Simulation summary

| compound | system | theory | remark | result |
|---|---|---|---|---|
| a free-standing (001) film of 6 cation layers cut from monoclinic (P21/c) Hf0.5Zr0.5O2 | Hf and Zr in alternate planes, with 1 HCl taken up on each face per 27 Å² cell | PBEsol on r2SCAN+rVV10 geometries | not checked against measurements | E_surf (mean of both faces, relative to the crystal and free HCl at 0 K) 0.46 J m⁻²; E − E_ref (ref.: bulk monoclinic P21/c with isolated HCl at 0 K) 127.9 meV per cation; bulk energy of the parent phase with respect to monoclinic P21/c bulk 0.1 meV per cation; integral adsorption energy per HCl, starting from the uncovered film (negative for exothermic uptake) -1.922 eV |
| a free-standing (010) film of 6 cation layers cut from antipolar orthorhombic (Pbca) ZrO2 | indexed on a 10.1 × 5.3 × 5.1 Å cell, at +1.5% biaxial strain, bare | LDA on r2SCAN+rVV10 geometries | not checked against measurements | E_surf (mean of both faces, relative to the equally strained crystal) 1.67 J m⁻²; E_rel (ref. bulk m-phase, P21/c, at zero strain) 524.7 meV per cation; ΔE_bulk of the parent crystal at the same strain vs. the strain-free m-phase (P21/c) 67.7 meV per cation; size of the vacuum-level shift from one face to the other 0.00 eV |
| a free-standing (-111) film of 4 cation layers cut from monoclinic (P21/c) HfO2 | bare | r2SCAN+rVV10 | not checked against measurements | E_surf (mean of both faces) 1.50 J m⁻²; E − E(bulk monoclinic P21/c) 510.5 meV per cation; size of the vacuum-level shift from one face to the other 0.00 eV |
| isolated TiO₂(101) slab of 4 cation layers cleaved from bulk anatase (I41/amd) | (2×1) surface cell of 39 Å², 5 H₂O adsorbed per side | r2SCAN on r2SCAN+rVV10 geometries | the same calculation in r2SCAN+rVV10 missed its lab check | E_surf (mean of both faces, relative to the crystal and free H2O at 0 K) -0.93 J m⁻²; integral adsorption energy per H₂O, starting from the uncovered film (negative for exothermic uptake) -0.772 eV |